According to r²SCAN, an In atom (bonded to 6 O; 3.93 Å from the defect) at an O vacancy (charge +2; the missing O was bonded to 4 In; nearest metals In at 2.3 Å, In at 2.3 Å, In at 2.5 Å, In at 2.6 Å and Ga at 3.7 Å) in amorphous oxide with a metal composition of In:Ga:Zn = 4:1:1 (remark: not checked against measurements; a learned potential made the glass; without the cell's charged background, about 0.2 eV higher per unit of positive charge; with the core hole its sign may differ) has an initial-state In 1s binding energy relative to the average for indium in the defect-free film of 0.05 eV and an In 1s BE shift (initial state only, same atom, defective minus pristine) of 0.14 eV.

At the r²SCAN level, an In atom (bonded to 6 O; to 5 O without the defect; 3.25 Å from the defect) at interstitial H (charge +1; as a hydroxyl; nearest metals Ga at 2.4 Å, Zn at 2.4 Å, Zn at 2.6 Å, Zn at 2.9 Å and Zn at 3.2 Å) in amorphous InGaZnO4 (cooled at 270 K/ps) (remark: not checked against measurements; a learned potential made the glass; without the cell's charged background, about 0.2 eV higher per unit of positive charge; with the core hole its sign may differ) shows an initial-state In 1s binding energy relative to the average for indium in the defect-free film of -0.38 eV and an In 1s BE shift (initial state only, same atom, defective minus pristine) of -0.14 eV.

According to r²SCAN, an In atom (bonded to 6 O; 3.84 Å from the defect) at an O vacancy (charge +2; the missing O was bonded to 1 In and 2 Ga; nearest metals In at 2.0 Å, Ga at 2.6 Å, Ga at 2.7 Å, Zn at 3.1 Å and Zn at 3.3 Å) in amorphous oxide with a metal composition of In:Ga:Zn = 2:1:1 (remark: not checked against measurements; a learned potential made the glass; without the cell's charged background, about 0.2 eV higher per unit of positive charge; with the core hole its sign may differ) has an initial-state In 1s binding energy relative to the average for indium in the defect-free film of 0.20 eV and an In 1s BE shift (initial state only, same atom, defective minus pristine) of 0.24 eV.

At the r²SCAN level, an In atom (neighbours O at 2.10, 2.12, 2.13 and 2.19 Å; H at 1.81 Å; nearest metal Zn at 3.11 Å; 1.81 Å from the defect) at interstitial H (charge -1; as H on metal; nearest metals In at 1.8 Å, Ga at 1.9 Å, Zn at 3.3 Å, In at 3.4 Å and In at 3.4 Å) in amorphous In-Ga-Zn oxide (In:Ga:Zn = 2:2:1) (remark: not checked against measurements; a learned potential made the glass; usually not the lowest form at this charge; includes a lasting rearrangement of the glass; without the cell's charged background, about 0.2 eV higher per unit of positive charge; with the core hole its sign may differ) shows an initial-state In 1s binding energy relative to the average for indium in the defect-free film of 0.02 eV and an In 1s BE shift (initial state only, same atom, defective minus pristine) of 0.22 eV.

At the r²SCAN level, an In atom (bonded to 5 O; to 6 O without the defect; 2.17 Å from the defect) at an O vacancy (charge 0; the missing O was bonded to 4 In; nearest metals In at 1.8 Å, In at 2.2 Å, In at 2.9 Å, In at 3.0 Å and In at 3.1 Å) in amorphous In2O3 (remark: not checked against measurements; a learned potential made the glass; it may ionize in a larger cell; includes a lasting rearrangement of the glass; with the core hole its sign may differ) shows an initial-state In 1s binding energy relative to the average for indium in the defect-free film of 0.45 eV and an In 1s BE shift (initial state only, same atom, defective minus pristine) of 0.44 eV.

According to r²SCAN, an In atom (neighbours O at 2.09, 2.19, 2.22 and 2.29 Å; H at 1.74 Å; nearest metal Zn at 2.92 Å; 1.74 Å from the defect) at interstitial H (charge -1; as H on metal; nearest metals In at 1.7 Å, In at 2.4 Å, In at 3.1 Å, Zn at 3.3 Å and Zn at 3.6 Å) in amorphous In-Ga-Zn oxide (In:Ga:Zn = 4:2:3) (remark: not checked against measurements; a learned potential made the glass; usually not the lowest form at this charge; without the cell's charged background, about 0.2 eV higher per unit of positive charge; with the core hole its sign may differ) has an initial-state In 1s binding energy relative to the average for indium in the defect-free film of -0.09 eV and an In 1s BE shift (initial state only, same atom, defective minus pristine) of -0.66 eV.

At the r²SCAN level, an In atom (bonded to 5 O; to 6 O without the defect; 2.09 Å from the defect) at an O vacancy (charge +2; the missing O was bonded to 1 In, 1 Ga and 2 Zn; nearest metals Zn at 1.8 Å, In at 2.1 Å, Zn at 2.5 Å, Ga at 2.7 Å and Zn at 3.1 Å) in amorphous oxide with a metal composition of In:Ga:Zn = 2:1:3 (remark: not checked against measurements; a learned potential made the glass; includes a lasting rearrangement of the glass; without the cell's charged background, about 0.2 eV higher per unit of positive charge; with the core hole its sign may differ) shows an initial-state In 1s binding energy relative to the average for indium in the defect-free film of 0.16 eV and an In 1s BE shift (initial state only, same atom, defective minus pristine) of 0.40 eV.

According to r²SCAN, an In atom (bonded to 6 O; 2.59 Å from the defect) at interstitial H (charge -1; as a hydroxyl; nearest metals In at 2.6 Å, Ga at 2.6 Å, In at 2.8 Å, In at 2.8 Å and In at 3.1 Å) in non-crystalline In-Ga oxide of metal composition In:Ga = 3:1 (remark: not checked against measurements; a learned potential made the glass; it may ionize in a larger cell; metals trap two of the electrons, and in HSE06 such forms are almost never as stable as charge +1; includes a lasting rearrangement of the glass; without the cell's charged background, about 0.2 eV higher per unit of positive charge; with the core hole its sign may differ) has an initial-state In 1s binding energy relative to the average for indium in the defect-free film of 0.04 eV and an In 1s BE shift (initial state only, same atom, defective minus pristine) of 0.47 eV.

According to r²SCAN, an In atom (bonded to 5 O; 3.73 Å from the defect) at interstitial H (charge +1; as a hydroxyl; nearest metals In at 2.5 Å, In at 2.6 Å, In at 2.9 Å, In at 3.2 Å and Zn at 3.2 Å) in amorphous In-Zn oxide (In:Zn = 1:1) (remark: not checked against measurements; a learned potential made the glass; includes a lasting rearrangement of the glass; without the cell's charged background, about 0.2 eV higher per unit of positive charge; with the core hole its sign may differ) has an initial-state In 1s binding energy relative to the average for indium in the defect-free film of 0.07 eV and an In 1s BE shift (initial state only, same atom, defective minus pristine) of 0.04 eV.

At the r²SCAN level, an In atom (bonded to 5 O; 3.87 Å from the defect) at interstitial H (charge +1; as a hydroxyl; nearest metals Ga at 2.4 Å, In at 2.7 Å, Ga at 3.0 Å, Ga at 3.0 Å and In at 3.1 Å) in amorphous In-Ga oxide (In:Ga = 1:1) (remark: not checked against measurements; a learned potential made the glass; without the cell's charged background, about 0.2 eV higher per unit of positive charge; with the core hole its sign may differ) shows an initial-state In 1s binding energy relative to the average for indium in the defect-free film of 0.53 eV and an In 1s BE shift (initial state only, same atom, defective minus pristine) of 0.29 eV.

At the r²SCAN level, an In atom (bonded to 5 O and 1 H; to 6 O without the defect; 2.31 Å from the defect) at an O vacancy holding two H (charge +2; as one H on metal and a hydroxyl; the missing O was bonded to 4 In; nearest metals In at 2.1 Å, In at 2.2 Å, In at 2.3 Å, In at 2.3 Å and In at 3.4 Å) in amorphous In-Ga-Zn oxide (In:Ga:Zn = 10:1:1) (remark: not checked against measurements; a learned potential made the glass; without the cell's charged background, about 0.2 eV higher per unit of positive charge; with the core hole its sign may differ) shows an initial-state In 1s binding energy relative to the average for indium in the defect-free film of 0.25 eV and an In 1s BE shift (initial state only, same atom, defective minus pristine) of 0.38 eV.

According to r²SCAN, an In atom (bonded to 5 O; 3.78 Å from the defect) at interstitial H (charge +1; as a hydroxyl; nearest metals Zn at 2.3 Å, Zn at 2.5 Å, In at 2.5 Å, In at 2.7 Å and In at 2.9 Å) in amorphous In-Ga-Zn oxide (In:Ga:Zn = 5:1:6) (remark: not checked against measurements; a learned potential made the glass; without the cell's charged background, about 0.2 eV higher per unit of positive charge; with the core hole its sign may differ) has an initial-state In 1s binding energy relative to the average for indium in the defect-free film of 0.42 eV and an In 1s BE shift (initial state only, same atom, defective minus pristine) of 0.05 eV.

At the r²SCAN level, an In atom (bonded to 6 O; 3.25 Å from the defect) at interstitial H (charge -1; as a hydroxyl; nearest metals Ga at 2.4 Å, In at 2.5 Å, Ga at 3.0 Å, In at 3.3 Å and Ga at 3.3 Å) in amorphous oxide with a metal composition of In:Ga:Zn = 1:2:1 (remark: not checked against measurements; a learned potential made the glass; metals trap two of the electrons, and in HSE06 such forms are almost never as stable as charge +1; includes a lasting rearrangement of the glass; without the cell's charged background, about 0.2 eV higher per unit of positive charge; with the core hole its sign may differ) shows an initial-state In 1s binding energy relative to the average for indium in the defect-free film of -1.07 eV and an In 1s BE shift (initial state only, same atom, defective minus pristine) of -0.33 eV.

According to r²SCAN, an In atom (bonded to 6 O; 3.95 Å from the defect) at an O vacancy (charge 0; the missing O was bonded to 3 In and 1 Zn; nearest metals Zn at 1.6 Å, In at 2.0 Å, In at 2.2 Å, In at 2.4 Å and In at 3.6 Å) in amorphous oxide with a metal composition of In:Ga:Zn = 5:1:3 (remark: not checked against measurements; a learned potential made the glass; it may ionize in a larger cell; with the core hole its sign may differ) has an initial-state In 1s binding energy relative to the average for indium in the defect-free film of 0.31 eV and an In 1s BE shift (initial state only, same atom, defective minus pristine) of 0.29 eV.

At the r²SCAN level, an In atom (bonded to 5 O and 1 H; to 6 O without the defect; 2.15 Å from the defect) at an O vacancy holding two H (charge 0; as two H on metals; the missing O was bonded to 4 In; nearest metals In at 1.9 Å, In at 2.2 Å, In at 2.4 Å, In at 2.4 Å and Ga at 3.4 Å) in amorphous oxide with a metal composition of In:Ga:Zn = 3:1:2 (remark: not checked against measurements; a learned potential made the glass; with the core hole its sign may differ) shows an initial-state In 1s binding energy relative to the average for indium in the defect-free film of 0.34 eV and an In 1s BE shift (initial state only, same atom, defective minus pristine) of 0.12 eV.

According to r²SCAN, an In atom (bonded to 5 O; 3.28 Å from the defect) at interstitial H (charge -1; as a hydroxyl; nearest metals Ga at 2.4 Å, In at 2.7 Å, In at 2.8 Å, In at 2.8 Å and In at 3.2 Å) in non-crystalline In-Ga oxide of metal composition In:Ga = 2:1 (remark: not checked against measurements; a learned potential made the glass; it may ionize in a larger cell; metals trap two of the electrons, and in HSE06 such forms are almost never as stable as charge +1; without the cell's charged background, about 0.2 eV higher per unit of positive charge; with the core hole its sign may differ) has an initial-state In 1s binding energy relative to the average for indium in the defect-free film of -0.44 eV and an In 1s BE shift (initial state only, same atom, defective minus pristine) of 0.22 eV.

According to r²SCAN, an In atom (bonded to 5 O; 3.48 Å from the defect) at an O vacancy holding one H (charge -1; as H on metal; the missing O was bonded to 2 In, 1 Ga and 1 Zn; nearest metals Ga at 2.1 Å, In at 2.1 Å, Zn at 2.4 Å, In at 2.5 Å and In at 3.6 Å) in amorphous oxide with a metal composition of In:Ga:Zn = 3:2:1 (remark: not checked against measurements; a learned potential made the glass; metals trap two of the electrons, and in HSE06 such forms are almost never as stable as charge +1; includes a lasting rearrangement of the glass; without the cell's charged background, about 0.2 eV higher per unit of positive charge; with the core hole its sign may differ) has an initial-state In 1s binding energy relative to the average for indium in the defect-free film of -0.13 eV and an In 1s BE shift (initial state only, same atom, defective minus pristine) of -0.23 eV.